{"compound": "gaseous Sb(CF3)3", "system": "name: tris(trifluoromethyl)antimony", "method": "G0W0@ωB97X-D3(BJ)//ωB97X-D3(BJ)", "remark": "not checked against measurements", "BE of occupied level 8 (levels counted from the highest, degeneracies grouped) [eV]": 19.6, "BE of occupied level 9 (levels counted from the highest, degeneracies grouped) [eV]": 20.5, "BE of occupied level 10 (levels counted from the highest, degeneracies grouped) [eV]": 21.6, "BE of occupied level 11 (levels counted from the highest, degeneracies grouped) [eV]": 23.7, "BE of occupied level 12 (levels counted from the highest, degeneracies grouped) [eV]": 23.8, "BE of occupied level 13 (levels counted from the highest, degeneracies grouped) [eV]": 38.5}
{"compound": "(10-14) facet of NiCl2", "system": "ligand transfer Cl* + Zn(CH3)2 → CH3* + ZnCl(CH3), which hands CH3 to a top Ni atom (originally bonded to 5 Cl), 1.44 nm² surface cell", "method": "HSE06-D3(BJ)//r2SCAN+rVV10", "remark": "r2SCAN+rVV10 missed its lab check on barriers; a lower path may exist; its electronic state is in doubt; no saddle was found; the product has a lower form", "barrier height measured from the adsorbed state [eV]": 2.04, "overall energy barrier, desorption included (largest energy rise from any state to any later state) [eV]": 2.04}
{"compound": "EtSH adsorbed on Si(100)-(2×1), with one Br on each dimer atom", "system": "0.85 intact molecules per nm²", "method": "RPBE-D3//r2SCAN+rVV10", "remark": "not checked against measurements", "E_ads (negative for stable adsorption) [eV]": -0.30}
{"compound": "thermal ALD of TiSi2 on Si/Ti-terminated C54-TiSi2(131) (axes a < b < c) from TiCpCl3, then SiH3N(CH3)2", "system": "doses: 10 Pa for 2 s then 100 Pa for 10 s, with 5 s purges", "method": "a mean-field microkinetic model on r2SCAN+rVV10//rev-vdW-DF2 (worse than guessing on published processes)", "remark": "this model missed its lab check; the model has no sink for the precursor's carbon, so any that stays limits growth; saturation is unsure, as dense layers rebuild the surface; no growth of TiSi2, with solid SiC favoured; that may be false, as this functional puts deposition too far uphill", "net Si loading per cycle at T = 100 °C [atoms/nm²]": 0.00, "net Ti loading per cycle at T = 100 °C [atoms/nm²]": 0.00, "net Si loading per cycle at T = 400 °C [atoms/nm²]": 0.00, "net Ti loading per cycle at T = 400 °C [atoms/nm²]": 0.00}
{"compound": "a free-standing (112) film of 8 cation layers cut from tetragonal (P42/nmc) ZrO2", "system": "indexed on a 3.6 × 3.6 × 5.2 Å cell, in-plane lattice relaxed, with areas as cut, bare", "method": "r2SCAN on r2SCAN+rVV10 geometries", "remark": "not checked against measurements; the film left that phase as it relaxed, and what it became depends on the search", "slab energy in excess of the bulk crystal divided by the total area of both surfaces [J/m²]": 1.055, "excess energy over the monoclinic bulk crystal (space group P21/c) [meV per cation]": 384.3}
{"compound": "gaseous Cr(C16H22Si2) (C16H22Si2 has SMILES C[Si](C)(c1ccccc1)[Si](C)(C)c1ccccc1)", "system": "from the crystal with space group Pnma, 4 formula units per primitive cell", "method": "r2SCAN on an unrelaxed geometry taken from a crystal", "E[S = 1] − E[S = 0] [kJ/mol]": 122, "E[S = 2] − E[S = 0] [kJ/mol]": 325}
{"compound": "SiC", "space_group": "P6_3mc", "system": "germanium on the silicon sublattice at a threading edge dislocation with b = 1/3⟨11-20⟩, 4H form, slip vector 1/3⟨11-20⟩ on (1-100), line sense along [0001], best core structure found by energy, defect repeat distance along the line 10.1 Å", "method": "r²SCAN", "remark": "this method missed its lab check in Si; may not be converged with the cell's size; a better reconstructed core would probably bind less", "Eb to the dislocation (Eb > 0 attractive), EF − E_VBM = 0.69 eV [eV]": 0.69, "Eb to the dislocation (Eb > 0 attractive), EF − E_VBM = 1.38 eV [eV]": 0.88}
{"compound": "Ti5Si3", "space_group": "P63/mcm", "system": "In migration by the vacancy mechanism, on Ti's site, paired with a vacancy of Ti", "method": "optB86b-vdW on r2SCAN geometries", "remark": "not checked against measurements; an upper bound; activation energies built on it missed their lab check", "Em along [001] [eV]": 2.63, "upper bound on the 3D migration barrier [eV]": 3.63, "E_saddle,max (solute hops) − E_min (solute–vacancy pair) [eV]": 0.96}